{"compound": "non-crystalline In-Zn oxide of metal composition In:Zn = 1:3", "system": "In atom (bonded to 5 O; 3.33 Å from the defect) (the lower in coupling of 2 such) at an O vacancy holding two H (charge 0; as two H on metals; the missing O was bonded to 1 In and 3 Zn; nearest metals In at 2.0 Å, Zn at 2.1 Å, Zn at 2.1 Å, Zn at 2.3 Å and In at 3.3 Å)", "method": "LAK on r2SCAN geometries", "remark": "such values missed their lab check, which had only other elements; a learned potential made the glass", "quadrupole coupling C_Q of ¹¹⁵In [MHz]": 104}
{"compound": "amorphous InGaZnO_x (In/Ga/Zn molar ratio 1/3/6)", "system": "In atom (bonded to 5 O at 2.06 to 2.18 Å), defect-free, melt-quenched sample 8", "method": "r2SCAN with semicore states", "remark": "such values missed their lab check, which had only other elements; a learned potential made the glass", "quadrupole coupling C_Q of ¹¹⁵In [MHz]": 340}
{"compound": "amorphous InGaZnO₄ cooled from the melt at 3 K/ps", "system": "In atom (bonded to 6 O; 3.44 Å from the defect) at an O vacancy with one H 2.3 Å away (charge -1; as H on metal; the missing O was bonded to 2 In and 1 Ga; the metals nearest to the vacant site are Ga at 1.4 Å, In at 1.8 Å, In at 2.2 Å, Ga at 3.3 Å and Zn at 3.5 Å)", "method": "HSE06 on r2SCAN geometries", "remark": "such values missed their lab check, which had only other elements; a learned potential made the glass; metals trap two of the electrons, and in HSE06 such forms are almost never as stable as charge +1", "quadrupole coupling C_Q of ¹¹⁵In [MHz]": 141}
{"compound": "non-crystalline In-Zn oxide of metal composition In:Zn = 1:1", "system": "In atom (bonded to 5 O at 2.14 to 2.24 Å), defect-free, melt-quenched sample 7", "method": "r2SCAN with semicore states", "remark": "such values missed their lab check, which had only other elements; a learned potential made the glass", "quadrupole coupling C_Q of ¹¹⁵In [MHz]": 269}
{"compound": "amorphous InGaZnO_x (In/Ga/Zn molar ratio 2/3/1)", "system": "In atom (bonded to 6 O at 2.08 to 2.28 Å), defect-free, melt-quenched sample 4", "method": "LAK on r2SCAN geometries", "remark": "such values missed their lab check, which had only other elements; a learned potential made the glass", "quadrupole coupling C_Q of ¹¹⁵In [MHz]": 211}
{"compound": "amorphous In-Ga oxide (In:Ga = 3:1)", "system": "In atom (bonded to 5 O at 2.00 to 2.23 Å), defect-free, quenched sample 6", "method": "r2SCAN with semicore states", "remark": "such values missed their lab check, which had only other elements; a learned potential made the glass", "quadrupole coupling C_Q of ¹¹⁵In [MHz]": 256}
{"compound": "amorphous InGaZnO_x (In/Ga/Zn molar ratio 1/2/1)", "system": "In atom (bonded to 6 O; 2.58 Å from the defect) at interstitial H (charge +1; as a hydroxyl; nearest metals Zn at 2.4 Å, Ga at 2.4 Å, In at 2.6 Å, In at 2.6 Å and In at 2.7 Å)", "method": "LAK on r2SCAN geometries", "remark": "such values missed their lab check, which had only other elements; a learned potential made the glass", "quadrupole coupling C_Q of ¹¹⁵In [MHz]": 188}
{"compound": "non-crystalline In-Ga oxide of metal composition In:Ga = 2:1", "system": "In atom (bonded to 5 O at 2.05 to 2.34 Å), defect-free, melt-quenched sample 3", "method": "LAK on r2SCAN geometries", "remark": "such values missed their lab check, which had only other elements; a learned potential made the glass", "quadrupole coupling C_Q of ¹¹⁵In [MHz]": -259}
{"compound": "non-crystalline In-Zn oxide of metal composition In:Zn = 1:5", "system": "In atom (bonded to 5 O at 2.08 to 2.24 Å), defect-free, melt-quenched sample 5", "method": "r2SCAN with semicore states", "remark": "such values missed their lab check, which had only other elements; a learned potential made the glass", "quadrupole coupling C_Q of ¹¹⁵In [MHz]": -197}
{"compound": "amorphous InGaZnO_x (In/Ga/Zn molar ratio 5/1/6)", "system": "In atom (bonded to 5 O; 3.60 Å from the defect) at interstitial H (charge -1; as a hydroxyl; nearest metals Zn at 2.5 Å, Zn at 2.6 Å, Ga at 2.6 Å, Zn at 2.7 Å and Zn at 3.0 Å)", "method": "LAK on r2SCAN geometries", "remark": "such values missed their lab check, which had only other elements; a learned potential made the glass; it may ionize in a larger cell; metals trap two of the electrons, and in HSE06 such forms are almost never as stable as charge +1; includes a lasting rearrangement of the glass", "quadrupole coupling C_Q of ¹¹⁵In [MHz]": 336}
{"compound": "amorphous In-Zn oxide (In:Zn = 2:1)", "system": "In atom (bonded to 5 O; 2.74 Å from the defect) at interstitial H (charge +1; as a hydroxyl; nearest metals In at 2.6 Å, Zn at 2.6 Å, In at 2.7 Å, In at 2.7 Å and In at 3.0 Å)", "method": "r2SCAN", "remark": "such values missed their lab check, which had only other elements; a learned potential made the glass; includes a lasting rearrangement of the glass", "quadrupole coupling C_Q of ¹¹⁵In [MHz]": -223, "field-gradient asymmetry η": 0.65}
{"compound": "amorphous In₂O₃", "system": "In atom (bonded to 6 O; 2.74 Å from the defect) at interstitial H (charge +1; as a hydroxyl; nearest metals In at 2.6 Å, In at 2.7 Å, In at 3.1 Å, In at 3.3 Å and In at 3.4 Å)", "method": "LAK on r2SCAN geometries", "remark": "such values missed their lab check, which had only other elements; a learned potential made the glass; includes a lasting rearrangement of the glass", "quadrupole coupling C_Q of ¹¹⁵In [MHz]": -264}
{"compound": "amorphous InGaZnO_x (In/Ga/Zn molar ratio 10/1/1)", "system": "In atom (bonded to 5 O; 2.58 Å from the defect) at interstitial H (charge +1; as a hydroxyl; nearest metals In at 2.6 Å, In at 2.6 Å, Zn at 2.7 Å, In at 2.8 Å and In at 3.3 Å)", "method": "HSE06 on r2SCAN geometries", "remark": "such values missed their lab check, which had only other elements; a learned potential made the glass", "quadrupole coupling C_Q of ¹¹⁵In [MHz]": 257}
{"compound": "amorphous InGaZnO_x (In/Ga/Zn molar ratio 2/1/2)", "system": "In atom (bonded to 6 O; 4.00 Å from the defect) at an O vacancy holding one H (charge +1; as H on metal; the missing O was bonded to 3 In and 1 Zn; nearest metals In at 1.8 Å, Zn at 2.0 Å, In at 2.2 Å, Ga at 3.5 Å and Zn at 3.7 Å)", "method": "LAK on r2SCAN geometries", "remark": "such values missed their lab check, which had only other elements; a learned potential made the glass; includes a lasting rearrangement of the glass", "quadrupole coupling C_Q of ¹¹⁵In [MHz]": -217}
{"compound": "amorphous InGaZnO_x (In/Ga/Zn molar ratio 3/2/1)", "system": "In atom (bonded to 6 O at 2.02 to 2.50 Å), defect-free, melt-quenched sample 5", "method": "r2SCAN with semicore states", "remark": "such values missed their lab check, which had only other elements; a learned potential made the glass", "quadrupole coupling C_Q of ¹¹⁵In [MHz]": -301}
{"compound": "amorphous InGaZnO_x (In/Ga/Zn molar ratio 4/1/1)", "system": "In atom (bonded to 6 O; 2.90 Å from the defect) at an O vacancy with one H 3.5 Å away (charge -1; as H on metal; the missing O was bonded to 2 In and 1 Ga; the metals nearest to the vacant site are In at 1.7 Å, In at 1.8 Å, In at 2.1 Å, In at 3.0 Å and In at 3.6 Å)", "method": "LAK on r2SCAN geometries", "remark": "such values missed their lab check, which had only other elements; a learned potential made the glass; it may ionize in a larger cell; metals trap two of the electrons, and in HSE06 such forms are almost never as stable as charge +1; the sign means little, as η is near 1", "quadrupole coupling C_Q of ¹¹⁵In [MHz]": 136}
{"compound": "amorphous InGaZnO_x (In/Ga/Zn molar ratio 2/1/3)", "system": "In atom (bonded to 6 O at 2.12 to 2.30 Å) (the lower in coupling of 2 such), defect-free, melt-quenched sample 3", "method": "r2SCAN with semicore states", "remark": "such values missed their lab check, which had only other elements; a learned potential made the glass", "quadrupole coupling C_Q of ¹¹⁵In [MHz]": 182}
{"compound": "amorphous InGaZnO_x (In/Ga/Zn molar ratio 3/1/1)", "system": "In atom (bonded to 5 O at 2.09 to 2.21 Å), defect-free, melt-quenched sample 7", "method": "LAK on r2SCAN geometries", "remark": "such values missed their lab check, which had only other elements; a learned potential made the glass", "quadrupole coupling C_Q of ¹¹⁵In [MHz]": 272}
{"compound": "non-crystalline In-Zn oxide of metal composition In:Zn = 5:1", "system": "In atom (bonded to 5 O; 3.98 Å from the defect) at an O vacancy holding one H (charge +1; as H on metal; the missing O was bonded to 3 In; nearest metals In at 1.9 Å, In at 2.0 Å, In at 2.1 Å, In at 3.6 Å and In at 3.7 Å)", "method": "LAK on r2SCAN geometries", "remark": "such values missed their lab check, which had only other elements; a learned potential made the glass", "quadrupole coupling C_Q of ¹¹⁵In [MHz]": 260}
{"compound": "amorphous InGaZnO_x (In/Ga/Zn molar ratio 1/4/1)", "system": "In atom (neighbours O at 2.03, 2.12, 2.12, 2.25 and 2.31 Å; nearest metal Ga at 2.99 Å; 2.46 Å from the defect) at an O vacancy (charge +2; the missing O was bonded to 3 In and 1 Ga; nearest metals In at 2.4 Å, In at 2.5 Å, In at 2.5 Å, Ga at 2.5 Å and Ga at 3.2 Å)", "method": "HSE06 on r2SCAN geometries", "remark": "such values missed their lab check, which had only other elements; a learned potential made the glass; includes a lasting rearrangement of the glass", "quadrupole coupling C_Q of ¹¹⁵In [MHz]": 289, "field-gradient asymmetry η": 0.37}
{"compound": "non-crystalline In-Ga oxide of metal composition In:Ga = 1:2", "system": "In atom (neighbours O at 2.10, 2.10, 2.14 and 2.16 Å; H at 1.86 Å; nearest metal In at 3.10 Å; 1.86 Å from the defect) at interstitial H (charge -1; as H on metal; nearest metals In at 1.9 Å, In at 2.0 Å, Ga at 3.2 Å, Ga at 3.2 Å and In at 3.5 Å)", "method": "HSE06 on r2SCAN geometries", "remark": "such values missed their lab check, which had only other elements; a learned potential made the glass; usually not the lowest form at this charge; includes a lasting rearrangement of the glass", "quadrupole coupling C_Q of ¹¹⁵In [MHz]": -223, "field-gradient asymmetry η": 0.61}
{"compound": "amorphous In-Ga-Zn oxide (In:Ga:Zn = 1:1:4)", "system": "In atom (bonded to 5 O; 2.90 Å from the defect) at interstitial H (charge -1; as H on metal; nearest metals Zn at 1.6 Å, Zn at 1.7 Å, In at 2.9 Å, In at 2.9 Å and Zn at 3.0 Å)", "method": "LAK on r2SCAN geometries", "remark": "such values missed their lab check, which had only other elements; a learned potential made the glass; usually not the lowest form at this charge", "quadrupole coupling C_Q of ¹¹⁵In [MHz]": 198}
{"compound": "non-crystalline In-Ga oxide of metal composition In:Ga = 1:5", "system": "In atom (bonded to 6 O at 2.13 to 2.60 Å), defect-free, melt-quenched sample 6", "method": "r2SCAN with semicore states", "remark": "such values missed their lab check, which had only other elements; a learned potential made the glass", "quadrupole coupling C_Q of ¹¹⁵In [MHz]": -199}
{"compound": "amorphous InGaZnO_x (In/Ga/Zn molar ratio 5/1/3)", "system": "In atom (bonded to 5 O and 1 H; to 5 O without the defect; 1.90 Å from the defect) at interstitial H (charge -1; as H on metal; nearest metals In at 1.8 Å, In at 1.9 Å, Zn at 2.7 Å, Zn at 3.4 Å and In at 3.4 Å)", "method": "HSE06 on r2SCAN geometries", "remark": "such values missed their lab check, which had only other elements; a learned potential made the glass; usually not the lowest form at this charge; includes a lasting rearrangement of the glass", "quadrupole coupling C_Q of ¹¹⁵In [MHz]": -201}